First-principles data

LiSc₂TaO₆ (R3) (+2.25% (0001) biaxial strain) was studied in DFT-r2SCAN, where its volume equals 12 Å³ per atom.
Within PET-OMAD-S+D3(BJ) (machine-learned potential), tetragonal CHN (I4mm) (at 1.5 GPa) is found to have a lowest optical-branch frequency at the BZ center (negative for an imaginary mode) of 251.5 cm⁻¹.
Within DFT-PBEsol, HfAuIn (F-43m) is found to have a heat of formation of -0.5 eV atom⁻¹.
Hg₅S₄Se (I4/mmm) was studied in DFT-r2SCAN, where its mass per unit volume equals 9.256 g/cm^3, its mean distance to the closest neighbouring atom equals 2.740 Å, its unit cell dimension a equals 3.937 Å, its c lattice constant equals 28.02 Å and its ⟨d⟩ from the Hg site to its 6 NNs equals 2.790 Å.
Within DFT (LDA), PbB₂HfSe₆ (R3̄) is found to have a harmonic average of the effective mass of holes over crystal directions of 0.439 mₑ.
Within DFT-r2SCAN, SrPtAuZn (R3m) is found to have a volume of 23 Å³ per atom.
Tl₂HgSiSe₄ (I4̄2m) ((100) in-plane biaxial strain of +3%, no out-of-plane cell relaxation) was studied in DFT-PBEsol, where its energy relative to the unstrained structure equals 10.43 meV atom⁻¹ and its average in-plane normal stress (+ tensile, − compressive) equals 1.977 GPa.
Within MS-PBEl, BaCaMo2O8 (I-4) is found to have a heat of formation of -2.5 eV atom⁻¹.